[ωB97M-V/SMD//B3LYP-D4] second transition state for cleavage of the Si-N bond in the silicon nitride cluster model Si(NH2)3-NH2 by aqueous OH⁻, no further explicit waters, etchant at 1 mol/L, associative path; at this point: Si-N breaks and H transfer: Wiberg bond order between the central Si and the leaving N = 0.23, IAO partial charge of the central Si = 1.73 e, IAO atomic charge on the departing N atom = -1.16 e
[r2SCAN+rVV10] Fe in place of Zn at the 180° domain wall on (21-30) in wurtzite ZnO, an IDB* with a kink every 2½ cells, whose step moves those kinks, charge +1, one defect per 89 Å² of wall: shortest bond distance around Fe at the energetically preferred domain-wall site = 1.88 Å, Bader partial charge of the iron atom at its most favorable site at the domain wall = 1.74 e, magnetic moment of Fe (at its best place at the wall) = 4.02 μB, minimum Fe bond length in the lower-energy domain = 1.89 Å, Bader charge of Fe in its preferred domain = 1.74 e, magnetic moment of Fe (in its preferred domain) = 4.02 μB
[r2SCAN+rVV10] initially bare α-MoO3(010) slab carrying 10.8 adsorbed HCl per nm², lateral cell area of 1.29 nm² (remark: a rebuilt layer, which a real surface needn't reach; the slab may be too thin): mean Bader charge before modification of surface O bonded to 1 H of the added atoms = -1.13 e, post-modification mean Bader charge of surface O bound to 1 added H = -1.20 e, mean O–Mo back-bond length before modification, for back bonds that stay intact, surface O bonded to 1 of the added H = 1.939 Å, average length of the unbroken O–Mo back bonds after surface modification, for surface O atoms with 1 added H attached = 1.942 Å
[LAK on r2SCAN geometries] amorphous GaZnO_x (Ga/Zn = 1/5), Zn atom (bonded to 4 O; 3.16 Å from the defect) at an O vacancy (charge 0; the missing O was bonded to 4 Zn; nearest metals Zn at 1.6 Å, Zn at 1.7 Å, Zn at 1.9 Å, Zn at 2.4 Å and Zn at 3.1 Å) (remark: such values missed their lab check; a learned potential made the glass; the sign means little, as η is near 1): ⁶⁷Zn NQCC (C_Q) = -17.3 MHz
[PBEsol ΔSCF on r2SCAN+rVV10 geometries] bare CoSi2(111), ending in a Si-Co-Si trilayer, N atom (bonded to 2 C and Si, and to Si of the surface) of intact adsorbed SiH3(NMe2), coverage 0.91 per nm² (remark: not checked against measurements; at best metastable, as a reacted form is lower): core-level N 1s binding-energy shift (relative to N bonded to 2 C and Si in gaseous SiH3(NMe2), after adding the adsorbate-free surface's work function) = 0.71 eV
[HSE06 on r2SCAN geometries] a-In–Ga–Zn–O with cation ratio In:Ga:Zn = 1:3:6, Zn atom (bonded to 4 O at 1.90 to 2.04 Å), pristine, quenched model 7 (remark: such values missed their lab check; a learned potential made the glass): ⁶⁷Zn NQCC (C_Q) = 20.1 MHz
[B2GP-PLYP-D3(BJ)//ωB97X-D3(BJ)] gas-phase ion-pair formation e⁻ + Co(CO)(NO)(NMe3) → Co(CO)(NMe3)⁺ + NO⁻ + e⁻ (remark: not checked against measurements): minimum energy thermochemically required for the reaction at 0 K = 6.44 eV
[transition-state theory with Eckart tunneling on ωB97M-V//ωB97X-D3(BJ)] gas-phase silylation Sc(Me-amd)Cp2 + SiH4 → Sc(SiH3)Cp2 + HMe-amd, HMe-amd: N,N'-dimethylacetamidine, Me-amd: N,N'-dimethylacetamidinate (remark: not checked against measurements): decadic logarithm of the reaction rate constant in cm³ per molecule per second at 100 °C in the high-pressure limit = -32.8, decadic logarithm of the reaction rate constant in cm³ per molecule per second at 200 °C in the high-pressure limit = -28.8, decadic logarithm of the reaction rate constant in cm³ per molecule per second at 300 °C in the high-pressure limit = -26.2, decadic logarithm of the reaction rate constant in cm³ per molecule per second at 400 °C in the high-pressure limit = -24.3